Calculated properties

## otherwise H-terminated Si(110), band of the Si-O stretch of OH bonded to Si (mixed with the bend of OH bonded to Si; motion of the slab's own bonds; one mode per cell) at the reacting site after the step H2O(g) → OH* + H* (at two bonded surface atoms (bare Si and bare Si)), 1.3 nm² cell
r²SCAN+rVV10 results
remark: not checked against measurements; the product may have lower forms
IR intensity per cell from the dynamic dipole normal to the surface: 48 km/mol

## hydroxylated α-Al2O3(1-102), with 4.1 terminal OH and 4.1 bridging OH per nm², band of the bend of OH bonded to three Al (the lower in wavenumber of 2 such; 4 modes per cell) at the reacting site before the step O-H* + HfCl4 → O-HfCl3* + HCl, 1.2 nm² cell
r²SCAN+rVV10 results
remark: not checked against measurements
IR intensity per cell from the dynamic dipole normal to the surface: 44 km/mol

## amorphous InGaZnO4 with a surface OH density of 6.9 nm⁻², band of the twist of SiH2 bonded to two O (mixed with the bend of OH bonded to two Zn; one mode per cell) at the reacting site after the step O-H* + O-SiH2(NEt2)* → (O)2SiH2* + HNEt2 (earlier: SiH2(NEt2)2 binds at O-H and loses NEt2 as HNEt2), 1.2 nm² cell
DFT-PBEsol results
remark: not checked against measurements; one small patch, and a learned potential made the glass; the product may have lower forms
IR intensity per cell from the dynamic dipole normal to the surface: 0.3 km/mol

## hydroxylated monoclinic HfO2(001), with 7.6 bridging OH per nm², band of the O-H stretch of hydrogen-bonded OH bonded to two Hf (the higher in wavenumber of 2 such; one mode per cell) at the reacting site after the step O-H* + MoO2Cl2 → O-MoO2Cl* + HCl, 1.1 nm² cell
DFT-PBEsol results
remark: not checked against measurements; the product may have lower forms; rough, from few k-points
per-cell infrared absorption intensity summed over x and y in the surface plane: 1900 km/mol

## (101)-oriented alpha-cristobalite SiO2 with 4.9 Q3 Si-OH surface sites per nm², band of the N-H stretch of NH bonded to N and Ru (one mode per cell) at the reacting site after the step O-Ru(EtCp)* + N2H4 → O-Ru(NHNH2)* + EtCpH (earlier: Ru(EtCp)(dmpd) binds at O-H and loses dmpd as Hdmpd; dmpd = 2,4-dimethylpentadienyl), 1.6 nm² cell
DFT-PBEsol results
remark: not checked against measurements; the product may have lower forms
IR intensity per cell from the dynamic dipole normal to the surface: 3.2 km/mol

## bare Ru(0001), band of the C-O stretch of O bonded to C and Ru (the lower in wavenumber of 2 such; one mode per cell) at the reacting site before the step W(CO)5* → W(CO)4* + CO* (earlier: W(CO)6 dissociates at its bond to CO), 1.0 nm² cell
rev-vdW-DF2 results
remark: not checked against measurements
IR intensity per cell from the dynamic dipole normal to the surface: 2.4 km/mol

## adsorbate-free W(110), band of the antisymmetric N-C stretch of CH3 bonded to N (mixed with the rock of CH3 bonded to N; the lower in wavenumber of 2 such; one mode per cell) at the reacting site after the step SiMe3(NMe2) → SiMe3* + NMe2*, 1.1 nm² cell
r²SCAN+rVV10 results
remark: not checked against measurements; the product may have lower forms
IR intensity per cell from the dynamic dipole normal to the surface: 0.0 km/mol

## clean Si0.25Ge0.75(001)-2×1, band of the wag of SiH2 bonded to C and Si (mixed with the rock of CH3 bonded to Si; Si-C stretch of CH3 bonded to Si; one mode per cell) at the reacting site after the step SiH3CH3(g) → SiH2CH3* + H* (at the two atoms of one dimer (bare Si and bare Si)), 2.5 nm² cell
r²SCAN+rVV10 results
remark: not checked against measurements; the product may have lower forms
IR intensity per cell from the dynamic dipole normal to the surface: 5.3 km/mol

## adsorbate-free Mo(110), band of the antisymmetric C-H stretch of CH2 bonded to C and three Mo (one mode per cell) at the reacting site before the step Et* → CH2=CH2* + H* (earlier: Et is adsorbed alone), 1.1 nm² cell
rev-vdW-DF2 results
remark: not checked against measurements
IR intensity per cell from the dynamic dipole normal to the surface: 0.0 km/mol

## bare Ir(111), band of the skeletal bend at N bonded to two C and two Ir (mixed with the skeletal bend at Ir bonded to 9 Ir and N; the 3rd highest in wavenumber of 3 such; one mode per cell) at the reacting site before the step NMe2* + H* → HNMe2 (earlier: HNMe2 dissociates at a bond to H), 1.0 nm² cell
DFT-PBEsol results
remark: not checked against measurements
IR intensity per cell from the dynamic dipole normal to the surface: 0.0 km/mol

## Si0.5Ge0.5(100) decorated with OH on each dimer's Si atom and H on its Ge atom, zigzag along the row, band of the Si-O stretch of OH bonded to Si (mixed with the bend of OH bonded to Si; motion of the slab's own bonds; the higher in wavenumber of 2 such; 3 modes per cell), 1.2 nm² cell
rev-vdW-DF2 results
remark: not checked against measurements; one random arrangement of the alloy
IR intensity per cell from the dynamic dipole normal to the surface: 11 km/mol

## GaN(0001) surface with 75% of the surface Ga sites terminated by OH and 25% by H2O, band of the O-H stretch of weakly hydrogen-bonded OH bonded to Ga (the higher in wavenumber of 2 such; one mode per cell), 1.0 nm² cell
rev-vdW-DF2 results
remark: not checked against measurements; the slab has an unscreened polarization field
IR intensity per cell from the dynamic dipole normal to the surface: 5.2 km/mol

## θ-TaN(0001), with a full layer of NH in the places of the next N, band of the bend of NH bonded to three Ta (mixed with the symmetric Ta-N stretch of NH bonded to three Ta; the 2nd highest in wavenumber of 3 such; 10 modes per cell), 0.9 nm² cell
rev-vdW-DF2 results
remark: not checked against measurements; an idealized termination
IR intensity per cell from the dynamic dipole normal to the surface: 0.0 km/mol

## clean Si0.75Ge0.25(001)-2×1, band of the symmetric As-H stretch of AsH2 bonded to Si (one mode per cell) at the reacting site after the step AsH3(g) → AsH2* + H* (at the two atoms of one dimer (bare Si and bare Si)), 2.4 nm² cell
DFT-PBEsol results
remark: not checked against measurements; the product may have lower forms
IR intensity per cell from the dynamic dipole normal to the surface: 0.8 km/mol

## bare Ni(111), band of the symmetric Ni-Cl stretch of Cl bonded to three Ni (mixed with the motion of the slab's own bonds; one mode per cell) at the reacting site after the step MoO2Cl2 → MoO2Cl* + Cl*, 0.8 nm² cell
rev-vdW-DF2 results
remark: not checked against measurements; the product may have lower forms
IR intensity per cell from the dynamic dipole normal to the surface: 0.5 km/mol

## (0001) surface of β-Si3N4 bearing 6.0 NH2 and 6.0 NH per square nanometer, band of the bend of CH bonded to two C and Ru (mixed with the C-C stretch of CH bonded to two C and Ru; the 3rd highest in wavenumber of 4 such; 2 modes per cell) at the reacting site after the step N-H* + RuCp2 → N-Ru(C5H5)* + CpH, 1.5 nm² cell
DFT-PBEsol results
remark: not checked against measurements; the product may have lower forms
IR intensity per cell from the dynamic dipole normal to the surface: 15 km/mol

## clean bixbyite-type In2O3(111) surface, band of the In-O stretch of O bonded to In and Mo (2 modes per cell) at the reacting site after the step MoO2Cl2 → MoO2Cl* + Cl*, 1.8 nm² cell
DFT-PBEsol results
remark: not checked against measurements; other bonds also changed, which the equation doesn't show; the product may have lower forms; less sure, as it couples to atoms that were held; rough, from few k-points
per-cell infrared absorption intensity summed over x and y in the surface plane: 27 km/mol